DFT results

[r2SCAN+SOC] niobium diboride (NbB2) (P-3m1), vanadium substituting for Nb, 1 in every 18 substituted: substitutional energy = 0.23 eV
[r2SCAN+rVV10] Mg3IrCu2 (P-3m1), Fe_Cu (site 3 of 3), 1 in every 12 substituted: spin polarisation of the electronic states near the Fermi level = -6.97 %, net magnetic moment of the simulation cell (spin only) = 3.403 Bohr magnetons, maximum spin magnetic moment on a single atom = 3.199 Bohr magnetons
[DFT (r2SCAN)] 4H-zinc sulfide (P6_3mc), Zr_Zn (site 2 of 2), 1 in every 16 substituted: unit-cell edge length a = 3.838 Å, length of lattice vector c = 12.58 Å, mean dopant-site bond length (CN = 4) = 2.512 Å, per-atom volume change ΔV/V0 = 2.456 %
[r2SCAN+rVV10] RuCo3Ge3Si (R3), neutral Si_Ru, supercell size: 32 atoms, reference: pure elements (remark: doubtful: it includes the strain energy of another functional's geometry): formation energy E_f = 3.56 eV
[r2SCAN+SOC] Ba2SrZn (P4/mmm), neutral Sr_Ba, supercell size: 32 atoms, reference: pure elements (remark: doubtful: it includes the strain energy of another functional's geometry): formation energy E_f = 0.05 eV
[DFT-PBEsol] Ti3Co5Al2 (P4/mmm), (110) surface, slab thickness = 6.2 Å: average DOS within approximately ±0.2 eV of the Fermi level = 0.622 states/eV per atom, maximum spin magnetic moment on a single atom = 0.000 Bohr magnetons
[hybrid DFT (HSE06)] hafnium pentatelluride (HfTe5), neutral v_Te (site 2 of 5) in a sheet, 30-atom host supercell, Hf-rich regime: formation energy E_f = -0.33 eV
[DFT (r2SCAN)] Pd2ZnIn (Fm-3m), (110) surface, slab thickness = 8.9 Å: average DOS within approximately ±0.2 eV of the Fermi level = 0.406 states/eV per atom
[DFT-PBEsol] Ga4AlN2P3, (11-20) film, about 7 Å thick (on the ordered crystal's own axes), with Sb for the outermost P: theoretical direct gap Eg,dir = 1.127 eV
[DFT-PBEsol] BaIr2As2 (I4/mmm), (100) surface, slab thickness = 6.1 Å (remark: doubtful): WF = 3.96 eV
[DFT-PBEsol] Fe2PdMnCo5 (Cm) (remark: doubtful): average distance from Mn to its 12 nearest neighbors = 2.473 Å, average distance from Co to its 12 nearest neighbors = 2.495 Å
[hybrid DFT (HSE06)] In2PAs (Pmm2), neutral v_In (site 1 of 5), 32-atom supercell: theoretical maximum bandgap in the neighbourhood of the Fermi energy = 0.323 eV, theoretical energy gap between occupied and unoccupied states = 0.000 eV
[DFT-PBEsol] ZrNH (F-43m), (110) surface, 7.0 Å film: CBM depth below vacuum = 2.79 eV
[DFT-PBEsol] iron (Fe) (R-3m), (0001) surface, slab thickness = 7.7 Å: surface formation energy = 3.10 J m⁻² [lab value: Fe (phase not stated): mean surface energy 1.95 J/m² (solid-vapor surface)]
[hybrid DFT (HSE06)] CrMnSb2O8 (Cmmm), (010) surface, slab thickness = 9.9 Å (remark: not the ground state): CBM depth below vacuum = 5.51 eV
[DFT-PBEsol] Zr3Pd2Al (P4/mmm): lowest Γ-point phonon frequency excluding acoustic modes (imaginary reported as negative) = 76.48 cm^-1